First-principles data

With r2SCAN meta-GGA, we obtain for orthorhombic CaIrO3 in Cmcm an electronic density of states near the Fermi level (within about 0.2 eV) of 0.272 states/eV per atom, a degree of spin polarisation around EF of -80.36 % and a largest atomic spin magnetic moment of 0.627 μ_B.
Calculations on zinc-blende InP in F-43m (+1% biaxial strain in the (001) plane) with DFT (PBE) yield an elastic strain energy of 1.361 meV/atom and a ⟨σ∥⟩ (tension positive) of 0.817 GPa.
Calculations on hexagonal MgCuO2 in P-6m2 with PET-OMat-S (machine-learned potential) yield a lowest Γ-point phonon frequency excluding acoustic modes (imaginary reported as negative) of 183.8 cm⁻¹.
With rev-vdW-DF2, we obtain for trigonal MnSnN2 in P3m1 an electronic density of states near the Fermi level (within about 0.2 eV) of 0.442 states/eV per atom, a degree of spin polarisation around EF of -15.39 % and a largest atomic spin magnetic moment of 2.223 μ_B.
With DFT (PBE), we obtain for orthorhombic Ni2InSb in Pmma (remark: without LO-TO splitting) a highest phonon wavenumber at q = 0 (without LO–TO splitting) of 246 cm⁻¹.
Calculations on 1T-NbTe2 in P-3m1 (-3% biaxial strain in the (0001) plane) with SCAN yield an electronic density of states near the Fermi level (within about 0.2 eV) of 0.659 states/eV per atom and an average vF of 4.846 10⁵ m/s.
With MACE-MPA-0 (machine-learned potential), we obtain for tetragonal Be3MgO4 in I-42m (-1% biaxial strain in the (100) plane) an average volume per atom of 8 A^3/atom.
With r2SCAN meta-GGA, we obtain for γ-LiV2O5 an enthalpy of formation of -2.6 eV atom⁻¹.
Calculations on rhombohedral KO3Br in R3m (+2.4% uniaxial strain along [1-100]) with r2SCAN+D3(BJ) yield a computed lowest direct bandgap of 4.143 eV.
With PBE+D3(BJ), we obtain for LaLuAl2O6 in R32 (+3% biaxial strain in the (0001) plane, other dimensions held) a me* of 0.40 m0.
With DFT (PBE), we obtain for tetragonal NbAsO5 in P4/nmm (-1% uniaxial strain along [110]) an average volume per atom of 14 A^3/atom.
Calculations on orthorhombic MnFe2Pd4Co5 in Pmm2 with DFT-LDA yield a magnetization M of 1.5 μ_B/atom.